{"formula": "Na3Bi4O4Cl7", "sg": "I4/mmm", "xc": "r2SCAN+rVV10", "incompressibility [GPa]": 47}
{"formula": "NiPdO2", "sg": "I4_122", "xc": "r2SCAN+U", "mean atomic volume [A^3/atom]": 11.8}
{"formula": "LaIr4Sn3Sb9", "sg": "R3", "case": "temperature: 300, bands: hse06, carriers: electrons, doping: 19", "xc": "strained cells' stresses (r2SCAN+rVV10)", "AMSET input longitudinal modulus [GPa]": 199}
{"formula": "zinc blende titanium(IV) carbide", "sg": "F-43m", "xc": "DFT-HSE06", "computed minimum direct band gap [eV]": 1.11, "mass per unit volume [g/cm^3]": 3.84, "experimental value": "TiC (face-centred cubic, Fm-3m): density 4.93 g/cm³ (298 K)"}
{"formula": "AgGa2Si2As5", "sg": "Cc", "xc": "DFT-r2SCAN", "mass per unit volume [g/cm^3]": 5.03, "formation energy with respect to competing phases [meV per atom]": 51, "E_coh [eV atom⁻¹]": 3.41}
{"formula": "aluminium monotelluride", "sg": "P6_3/mmc", "case": "carriers: electrons", "xc": "PBEsol, with HSE06's band energies", "relative contribution of acoustic phonons to the resistivity for conduction electrons, to the nearest 5 per cent [%]": 25, "m*_DOS (electrons, HSE06 bands) [m0]": 1.60}
{"formula": "HgIn2Te4", "sg": "R3", "case": "(01-12) surface", "xc": "DFT-r2SCAN", "remark": "may be polar", "surface energy σ [J m⁻²]": 0.32}
{"formula": "thionyl difluoride (121)", "sg": "Pmn2_1", "xc": "r2SCAN+rVV10", "surface energy σ [J m⁻²]": 0.16}
{"formula": "RbNaMgBr2Cl2", "sg": "Pmc21", "xc": "DFT-r2SCAN", "incompressibility [GPa]": 23}
{"formula": "Pb2In2S5", "sg": "C2/m", "xc": "DFT-HSE06", "computed minimum direct band gap [eV]": 1.87}
{"formula": "Hg2MnTe3", "sg": "Imm2", "xc": "DFT-r2SCAN", "enthalpy of formation [eV atom⁻¹]": -0.33}
{"formula": "ZnGa4Se5", "sg": "P-3m1", "xc": "r2SCAN with independent particles and HSE06's gap, where absorption reaches 1 per μm", "remark": "0.30 eV above the gap", "optical absorption edge taken at α = 1 μm⁻¹ [eV]": 1.87}
{"formula": "Y4Ni3ZrO14 (0001)", "sg": "R-3m", "case": "without spin polarization", "xc": "r2SCAN+U", "remark": "may be polar", "surface energy σ [J m⁻²]": 1.61}
{"formula": "AuHgIn", "sg": "R-3m", "xc": "DFT-r2SCAN", "enthalpy of formation [eV atom⁻¹]": -0.15}
{"formula": "dimorphite (As4S3)", "sg": "Pnma", "case": "temperature: 600, bands: hse06, doping: 21", "xc": "Boltzmann transport at a constant relaxation time (r2SCAN's bands fitted to HSE06's, with spin-orbit coupling)", "Seebeck coefficient at 600 K and a hole concentration of 10²¹ cm⁻³ in the constant relaxation time approximation [μV/K]": 109, "m*_cond (p = 10²¹ cm⁻³, T = 600 K) [m0]": 2.10, "Nv*K* (p = 10²¹ cm⁻³, T = 600 K)": 0.9, "maximum p-type power factor at 600 K (τ = 10 fs) [μW/(cm K²)]": 17.8, "maximum p-type power factor along the best axis at 600 K (τ = 10 fs) [μW/(cm K²)]": 30.9, "peak σS² along the most favourable axis relative to σS² along the least favourable axis at equal p-type doping (600 K)": 8.9}
{"formula": "K4BeSb2 (10-11)", "sg": "R-3m", "xc": "r2SCAN+rVV10", "surface energy σ [J m⁻²]": 0.25}